Computed values

Sc₃Fe₂RuSi₃ (space group Amm2, #38)
functional: DFT (PBEsol)
mean Fe–neighbor distance (4 nearest neighbors): 2.434 Å

Ca2FeRu3Si2P2 (space group C2)
functional: r2SCAN meta-GGA
mean Fe–neighbor distance (4 nearest neighbors): 2.270 Å
mean Ru–neighbor distance (4 nearest neighbors): 2.334 Å